Task: estimate the DFT (PBEsol) result for the Ag-Sn compound Ag3Sn [No. 44].
Answer: R(589 nm) 76.19 %, RI at 589 nm 1.694, optical constant k at λ = 589 nm 4.604, RI at 193 nm 0.982 and optical constant k at λ = 193 nm 1.587

Q: What does SCAN give for CdSnSe (cadmium tin selenide) [No. 67]?
A: The R(589 nm) is 60.05 %, the RI at 589 nm is 4.312, the optical constant k at λ = 589 nm is 3.867, the RI at 193 nm is 0.639 and the optical constant k at λ = 193 nm is 1.633.

Task: estimate the DFT (PBEsol) result for Ti6GeSb [C2/m] (2 + 2 superlattice).
Answer: R(589 nm) 55.14 %, RI at 589 nm 3.101, optical constant k at λ = 589 nm 3.291, RI at 193 nm 1.572 and optical constant k at λ = 193 nm 2.439

Q: What does r2SCAN meta-GGA give for Ti3Nb3Si2 (titanium niobium silicide) [No. 25] (m/n superlattice, m = 1, n = 1)?
A: The R(589 nm) is 56.23 %, the RI at 589 nm is 3.575, the optical constant k at λ = 589 nm is 3.427, the RI at 193 nm is 1.635 and the optical constant k at λ = 193 nm is 2.250.

Q: What does rev-vdW-DF2 give for MnPtSe2S2 [No. 10] (m/n superlattice, m = 4, n = 4) (remark: doubtful: the k-mesh, or the interpolation on it, may be too coarse)?
A: The R(589 nm) is 50.14 %, the RI at 589 nm is 3.601 and the optical constant k at λ = 589 nm is 2.778.

Task: estimate the r2SCAN meta-GGA result for Th2CuAgP2O2 [No. 115].
Answer: R(589 nm) 43.06 %, RI at 589 nm 4.582, optical constant k at λ = 589 nm 1.014, RI at 193 nm 2.154 and optical constant k at λ = 193 nm 1.647

Task: estimate the TPSS result for rock-salt CdTe [Fm-3m].
Answer: R(589 nm) 43.25 %, RI at 589 nm 4.555, optical constant k at λ = 589 nm 1.116, RI at 193 nm 1.652 and optical constant k at λ = 193 nm 2.087
Experiment gives CdTe (F-43m) a refractive index of 2.75 (below the absorption edge).

Q: What does rMS-RPBEl give for BaPdRuSiGe [C222] (1 + 1 superlattice)?
A: The R(589 nm) is 44.89 %, the RI at 589 nm is 2.914, the optical constant k at λ = 589 nm is 2.414, the RI at 193 nm is 1.696 and the optical constant k at λ = 193 nm is 1.597.